Calculated properties

Measurements on unstrained Ge2InSbTe5 (trigonal, P-3m1) find a density of 6.4356 g/cm³ (X-ray density from lattice parameters). According to DFT (PBE), Ge2InSbTe5 (Cm, #8) (+1.5% biaxial strain in the (100) plane) has a lattice constant a of 13.48 Å, a lattice constant b of 6.182 Å, a lattice constant c of 9.928 Å, a density of 5.618 g/cm³, a mean distance to the nearest neighbour of 2.810 Å and a shortest distance from Ge to its first shell of neighbours of 2.739 Å. According to MACE-MPA-0 (machine-learned potential), MgCdZn4O6 (P2/m) has a bulk modulus of 157 GPa. At the RPBE level, FeAs2S4 (Pnma) (at 3 GPa) (remark: doubtful) shows a calculated band gap of 0.52 eV. According to PET-OMat-S (machine-learned potential), La2FeCoSi2 (P-4m2) (-0.5% biaxial strain in the (100) plane) has a volume of 19.7 Å³/atom.